Computed values

## ordered ZnSn₀.₅Si₀.₅P₂ in I4̄
DFT-PBEsol results
mean electron effective mass: 0.39 electron masses

## hafnium tungsten selenide HfW₂Se₈ in P3̄m1
HSEsol results
mean electron effective mass: 0.56 electron masses

## beryllium selenide BeSe in P6₃/mmc
DFT-HSE06 results
mean electron effective mass: 0.37 electron masses

## strontium vanadium oxide Sr₃V₂O₈ in R3̄m, (101̄0) in-plane biaxial strain of +2%
DFT-PBEsol results
remark: doubtful
mean electron effective mass: 2.00 electron masses

## potassium indium chloride KInCl₃ in R3̄
DFT-r2SCAN results
mean electron effective mass: 0.60 electron masses

## HMnOI in Pmc2₁, (010) in-plane biaxial strain of -3%
DFT-PBEsol results
mean electron effective mass: 0.44 electron masses

## ordered AgAlS₁.₅Te₀.₅ in C2
MS-PBEl results
mean electron effective mass: 0.22 electron masses

## YNbNi2Sn2 in R3m
DFT-PBEsol results
mean electron effective mass: 0.51 electron masses

## LiLuNiSi in F-43m
EV93 results
mean electron effective mass: 0.65 electron masses

## In2S3 in R-3c, +3.6% shear strain between [11-20] and [1-100]
DFT-PBEsol results
mean electron effective mass: 0.08 electron masses

## strontium tantalum oxide SrTa₄O₁₁ in P6₃22, +1% [11̄00] uniaxial strain
DFT-r2SCAN results
mean electron effective mass: 1.94 electron masses

## BeZn₃Se₂Te₂ in Pmm2
DFT-PBEsol results
mean electron effective mass: 0.12 electron masses

## hafnium titanium tin sulfide HfTiSnS₆ in P3m1
AK13 results
remark: doubtful
mean electron effective mass: 0.68 electron masses

## C₁₈H₁₄O₂Se₂ in P1̄
r²SCAN+rVV10 results
remark: doubtful
mean electron effective mass: 1.14 electron masses

## 2H-SrNiO₃, +1.5% [11̄00] uniaxial strain
DFT-r2SCAN results
remark: doubtful
mean electron effective mass: 1.42 electron masses

## cubic perovskite SrSnO₃, +3% equibiaxial strain in (111), other strain components zero
LDA (VWN) results
mean electron effective mass: 0.15 electron masses

## Bi₂Se₃O₁₀ in C2/c
DFT-PBEsol results
mean electron effective mass: 1.31 electron masses

## Sr₃Ge₂O₇ in I4/mmm, -3% [110] uniaxial strain
DFT-r2SCAN results
mean electron effective mass: 0.37 electron masses

## CuHSe in Ama2
optB88-vdW results
mean electron effective mass: 0.22 electron masses

## SrLaF5 in P4/mmm
vdW-DF3-opt2 results
remark: doubtful
mean electron effective mass: 8.35 electron masses

## C₈H₁₀N₂O₆ in P1
SOGGA results
mean electron effective mass: 5.64 electron masses

## ZnAs2Te in R3m, +1% biaxial strain in the (0001) plane, other dimensions held
v2-sregTM results
remark: doubtful
mean electron effective mass: 0.16 electron masses

## W3SSe5 in Cm
rev-vdW-DF2 results
remark: doubtful
mean electron effective mass: 0.52 electron masses

## rocksaline MgMoN₂, +1% [112̄0] uniaxial strain
GLLB-SC results
mean electron effective mass: 0.57 electron masses

## CsCl-type CsBr in Pm3̄m
DFT-r2SCAN results
mean electron effective mass: 0.32 electron masses

## C₃H₅NSe₂ in P1̄
DFT (LDA) results
remark: doubtful
mean electron effective mass: 2.97 electron masses

## In₅AlP₄Sb₂ in Pmm2
DFT-r2SCAN results
mean electron effective mass: 0.07 electron masses

## scandium aluminum nitride ScAl₂N₃ in Amm2
mBJ results
mean electron effective mass: 0.79 electron masses

## ordered CdPbS₀.₅SeTe₀.₅ in Amm2
vdW-DF-C09 results
remark: doubtful
mean electron effective mass: 0.28 electron masses

## GdCuSTe in R3̄m
DFT-PBEsol results
remark: doubtful
mean electron effective mass: 7.46 electron masses

## Rb2Sb2TeSe3 in P1
mTASK results
mean electron effective mass: 0.55 electron masses

## ordered In₀.₈Ga₀.₂P in I4̄
HISS results
mean electron effective mass: 0.11 electron masses